First-principles data

DFT (PBEsol) run on CoPd12In3 (P4/mmm), neutral Pd vacancy (site 3 of 5), 32-atom cell finished: mean outward NN displacement Δr around the defect = -0.024 angstrom, maximum change in position of a host atom = 0.042 angstrom
hybrid DFT (HSE06) run on Cd2Zn3Se5 (R3m, rhombohedral), neutral vacancy on the Se sublattice (VSe) (site 4 of 5), 40-site supercell finished: mean outward NN displacement Δr around the defect = -0.279 angstrom, maximum change in position of a host atom = 0.523 angstrom
DFT (PBEsol) run on RbHS (P21/m), neutral H vacancy, 36-atom cell finished: mean outward NN displacement Δr around the defect = -0.034 angstrom, maximum change in position of a host atom = 0.060 angstrom
DFT (PBEsol) run on Au8Ga2Sb (P-1), neutral Ga-on-Au antisite (11-fold site), 33-atom cell finished: mean outward NN displacement Δr around the defect = -0.015 angstrom, maximum change in position of a host atom = 0.230 angstrom
DFT (PBEsol) run on Na2Fe2OSe2 (I4/mmm, tetragonal), neutral vacancy on the Se sublattice (VSe), 35-site supercell finished: mean outward NN displacement Δr around the defect = 0.086 angstrom, maximum change in position of a host atom = 0.150 angstrom
DFT (r2SCAN) run on ZrCu3 (C2/m), neutral Cu-on-Zr antisite (20-fold site), 36-atom cell finished: mean outward NN displacement Δr around the defect = -0.040 angstrom, maximum change in position of a host atom = 0.239 angstrom
DFT (r2SCAN) run on ZrMn6GaSn5 (P-6m2, hexagonal), neutral vacancy on the Sn sublattice (VSn) (site 1 of 4), 39-site supercell finished: mean outward NN displacement Δr around the defect = -0.025 angstrom, maximum change in position of a host atom = 0.051 angstrom
DFT (PBEsol) run on Fe12PtPd3 (Im-3m, cubic), neutral Pd on the Fe site (PdFe), 32-site supercell finished: mean outward NN displacement Δr around the defect = 0.026 angstrom, maximum change in position of a host atom = 0.045 angstrom
DFT (r2SCAN) run on HfFe6Zn6 (C2/m), neutral Fe vacancy (site 2 of 2), 26-atom cell finished: mean outward NN displacement Δr around the defect = -0.034 angstrom, maximum change in position of a host atom = 0.183 angstrom
DFT (r2SCAN) run on In4PAs2Sb (P-4m2, tetragonal), neutral vacancy on the P sublattice (VP), 32-site supercell finished: mean outward NN displacement Δr around the defect = -0.203 angstrom, maximum change in position of a host atom = 0.235 angstrom
DFT (r2SCAN) run on Ru2GeSn (P4/mmm, tetragonal), neutral Sn on the Ge site (SnGe), 32-site supercell finished: mean outward NN displacement Δr around the defect = 0.053 angstrom, maximum change in position of a host atom = 0.053 angstrom
DFT (r2SCAN) run on TiRhAs (P31m, trigonal), neutral vacancy on the Rh sublattice (VRh), 27-site supercell finished: mean outward NN displacement Δr around the defect = -0.232 angstrom, maximum change in position of a host atom = 0.635 angstrom
DFT (r2SCAN) run on Ti2ZrMoC4 (R3m), neutral C vacancy (next to 3 Mo and 3 Zr), 32-atom cell finished: mean outward NN displacement Δr around the defect = 0.077 angstrom, maximum change in position of a host atom = 0.123 angstrom
DFT (r2SCAN) run on Ti5Mn4Co (P4/mmm, tetragonal), neutral vacancy on the Co sublattice (VCo), 40-site supercell (remark: doubtful) finished: mean outward NN displacement Δr around the defect = -0.053 angstrom, maximum change in position of a host atom = 0.053 angstrom
DFT (r2SCAN) run on YScCu (P31m, trigonal), neutral vacancy on the Cu sublattice (VCu) (3-fold site), 27-site supercell finished: mean outward NN displacement Δr around the defect = -0.407 angstrom, maximum change in position of a host atom = 0.415 angstrom
DFT (r2SCAN) run on ScNi4Au (F-43m, cubic), neutral vacancy on the Sc sublattice (VSc), 24-site supercell finished: mean outward NN displacement Δr around the defect = -0.020 angstrom, maximum change in position of a host atom = 0.063 angstrom